DFT results

r2SCAN meta-GGA run on YIn2N3 (P-3m1) finished: mass per unit volume = 7.52 g/cm^3, formation energy with respect to competing phases = 114 meV/atom, energy of cohesion = 4.49 eV/atom